Calculated properties

| compound | symmetry | case | theory | remark | result |
|---|---|---|---|---|---|
| Sr24Hf5TiO36 | P-3 | (11-20) surface | r2SCAN | - | surface energy per unit area 0.9 J/m^2 |
| LiVSiO4 | Cmcm | - | r2SCAN+U | the crystal is unstable | O2 release energy 7.36 eV per molecule |
| Fe9Co7 | Pm-3m | - | r2SCAN | - | atomic volume 11 Å³ per atom |
| cubic double perovskite Sr2AlNbO6(100) slab | - | - | HSE06, as a correction to r2SCAN+rVV10 | from the mean of two faces 2.1 eV apart; about 1.6 eV more on a face of like energy | IP_HSE06 5.89 eV; EA (HSE06) 1.36 eV |
| Ba2ZnS3 | Pnma | - | the study of doping limits (r2SCAN, against HSE06's band edges) | - | n-type doping limit below the conduction band minimum 0.32 eV; p-type Fermi-level pinning energy above the valence-band maximum 0.12 eV; larger of the n-type and p-type doping limits 0.32 eV |
| RuNbO4 | I4_1md | neutral oxygen monovacancy, O-rich | r2SCAN+rVV10 | - | ΔE_f 4.5 eV |
| Na2Sr6Ni | Fm-3m | - | r2SCAN+rVV10 | - | atomic volume 46 Å³ per atom |
| SrY7Cr8Te8O48 | P-1 | - | r2SCAN+U | the magnetic order is undecided | maximum on-site magnetic moment 2.41 Bohr magnetons; saturation magnetization 0.14 T; absolute DOS spin polarization at E_F 100 %; energy change from FM to the most stable non-FM ordering -3 meV per magnetic atom |
| Cd4Te3Se(010) slab | Pmm2 | - | r2SCAN+rVV10 | - | electron affinity (semilocal DFT) 4.40 eV; ionization potential (semilocal DFT) 5.46 eV |
| TiSn7O16 | Immm | - | an optimally tuned hybrid (PBE-based) | - | tuned percentage of short-range HF exchange 24.1 %; ⟨r²⟩ − ⟨r⟩² of the Wannier function used for tuning 0.93 Å² |
| ScSF | Pmmn | - | HSE06 | - | theoretical E_g 2.6 eV |
| PuNiIn5 | P4/mmm | - | r2SCAN | - | maximum on-site magnetic moment 5.26 Bohr magnetons; saturation magnetization 0.00 T; absolute DOS spin polarization at E_F 0.00 %; energy change from FM to the most stable non-FM ordering -138 meV per magnetic atom |